Simulation summary

Calculations on pyrite-type magnesium ditelluride (110) (terminated by Te over Mg2Te2, from the bulk band edges) with r2SCAN+rVV10 yield a valence band maximum below the vacuum level of 5.33 eV. With HSE06, we obtain for ordered Cd0.8Zn0.2Se (01-120) (space group No. 160) (terminated by Cd4ZnSe5 over Cd4ZnSe5, from the bulk band edges) a valence band maximum below the vacuum level of 6.25 eV. Calculations on the (001) facet of lutetium titanate (Lu2Ti2O7) (space group No. 12) (terminated by half a plane of O over Ti, from the bulk band edges) with r²SCAN yield a valence band maximum below the vacuum level of 7.58 eV. Calculations on Ho3PON4 (101) (space group No. 140) (terminated by half a plane of ON2 over Ho, N, HoP, N, Ho, ON2 and Ho, from the bulk band edges) with r²SCAN (remark: 4f levels left out) yield a valence band maximum below the vacuum level of 4.70 eV. Calculations on the (01-12) facet of terbium iron borate (TbFe3(BO3)4) (space group No. 155) (terminated by O over TbBO (out of TbFeB2O2) and O, from the bulk band edges) with r2SCAN+U (remark: 4f levels left out) yield a valence band maximum below the vacuum level of 7.00 eV. With HSE06, we obtain for the (100) surface of YAgSn2S4 (space group P2/m) (ending in half a plane of YSn over 2 S, from the bulk band edges) a valence band maximum below the vacuum level of 4.34 eV. With HSE06, we obtain for the (121) facet of strontium gold oxide (SrAu2O4) (space group No. 88) (terminated by Au over O, from the bulk band edges) a valence band maximum below the vacuum level of 7.07 eV. Calculations on Al4CON2 (102) (space group No. 121) (terminated by Al4CON2 over Al4CON2, from the bulk band edges) with r²SCAN yield a valence band maximum below the vacuum level of 5.62 eV. Calculations on the (133) facet of barium digermanate (BaGe2O5) (space group No. 64) (terminated by 2 O (out of Ba2O10) over Ba2O8 (out of Ba2O10) and 4 Ge, from the bulk band edges) with r²SCAN yield a valence band maximum below the vacuum level of 6.98 eV. With r²SCAN, we obtain for TiSi2O6 (11-1) (space group No. 15) (terminated by O over Si, from the bulk band edges) a valence band maximum below the vacuum level of 8.73 eV. With HSE06, we obtain for the (01-12) facet of sodium strontium tantalum oxide (NaSr3TaO6) (space group No. 167) (terminated by half a plane of NaSr over O, from the bulk band edges) a valence band maximum below the vacuum level of 3.89 eV. With r2SCAN+rVV10, we obtain for orthorhombic silicon disulfide (010) (terminated by S over Si, from the bulk band edges) a valence band maximum below the vacuum level of 6.42 eV. Calculations on the (010) facet of potassium calcium bromide (KCaBr3) (space group No. 62) (terminated by half a plane of KBr over Br, from the bulk band edges) with HSE06 yield a valence band maximum below the vacuum level of 7.30 eV. With r²SCAN, we obtain for the (111) surface of TaRuSb (space group F-43m) (ending in Sb over Ru, from the bulk band edges) a valence band maximum below the vacuum level of 5.00 eV. Calculations on tetragonal lutetium pyrogermanate (101) (terminated by O over O, from the bulk band edges) with r²SCAN yield a valence band maximum below the vacuum level of 7.78 eV. With HSE06, we obtain for C16H12CdCl2N4O2 (10-1) (space group No. 15) (terminated by H over H (out of CH), half a plane of C, C (out of CH), H (out of CH), half a plane of C, C (out of CH), H and C, from the bulk band edges) a valence band maximum below the vacuum level of 5.89 eV. With HSE06, we obtain for the (001) surface of PdS2O7 (space group P21/c) (ending in O (out of SO3) over SO2 (out of SO3) and O, from the bulk band edges) a valence band maximum below the vacuum level of 9.01 eV. With HSE06, we obtain for the (11-23) facet of strontium calcium antimonide (SrCa8Sb6) (space group No. 148) (terminated by 3 Ca over 3 Sb, from the bulk band edges) a valence band maximum below the vacuum level of 3.28 eV. With r2SCAN+U, we obtain for the (21-34) facet of titanium tantalum oxide (TiTa3O6) (space group No. 148) (terminated by TiTa3O6 over TiTa3O6, from the bulk band edges) a valence band maximum below the vacuum level of 3.80 eV. With HSE06, we obtain for palmierite-type Nb2Ba3O8 (01-15) (terminated by O over 2 O, from the bulk band edges) a valence band maximum below the vacuum level of 7.20 eV. Calculations on the (110) surface of MgHg3Te4 (space group P-43m) (ending in Hg2Te2 over MgHgTe2, from the bulk band edges) with r2SCAN+rVV10 yield a valence band maximum below the vacuum level of 5.36 eV. With HSE06, we obtain for the (11-20) surface of La3FeSiS7 (space group P63) (ending in La over La and S, from the bulk band edges) a valence band maximum below the vacuum level of 2.88 eV. Calculations on the (21-1) facet of lutetium yttrium oxide (LuYO3) (space group No. 5) (terminated by 3 O over 6 O, from the bulk band edges) with HSE06 yield a valence band maximum below the vacuum level of 6.91 eV. Calculations on orthorhombic yttrium chromite (001) (terminated by 2 O over O, from the bulk band edges) with HSE06 yield a valence band maximum below the vacuum level of 6.08 eV. Calculations on the (011) surface of BaZn2(BO3)2 (space group P212121) (ending in Zn over BO4, from the bulk band edges) with r²SCAN yield a valence band maximum below the vacuum level of 6.24 eV. Calculations on the (110) facet of strontium iron tungsten oxide (Sr3Fe2WO9) (space group No. 12) (terminated by half a plane of Fe over O (out of SrO3), half a plane of Fe, SrO2 (out of SrO3), half a plane of Fe and SrO, from the bulk band edges) with r2SCAN+U yield a valence band maximum below the vacuum level of 4.36 eV. With r2SCAN+U, we obtain for the (010) surface of ZnFe2(AsO4)2(OH)2 (space group P21/c) (ending in O over FeAsO3H, from the bulk band edges) a valence band maximum below the vacuum level of 8.37 eV. Calculations on SrNi2FeP3O12 (110) (space group No. 74) (terminated by half a plane of Fe over O, from the bulk band edges) with HSE06 yield a valence band maximum below the vacuum level of 7.53 eV. With r2SCAN+rVV10, we obtain for the (010) surface of Bi5Nb3O15 (space group Pnc2) (ending in O over half a plane of O and O, from the bulk band edges) a valence band maximum below the vacuum level of 6.95 eV. With r2SCAN+rVV10, we obtain for the (011) facet of cesium thulium cadmium telluride (CsTmCdTe3) (space group No. 63) (terminated by Cd over Te, from the bulk band edges) (remark: 4f levels left out) a valence band maximum below the vacuum level of 4.80 eV. With r2SCAN+rVV10, we obtain for Au2SrSiTe4 (010) (space group No. 23) (terminated by AuTe2 over SrSi, from the bulk band edges) a valence band maximum below the vacuum level of 4.75 eV. With r²SCAN, we obtain for the (010) surface of GdB3O6 (space group C2/c) (ending in 2 B over 2 O, from the bulk band edges) a valence band maximum below the vacuum level of 7.56 eV.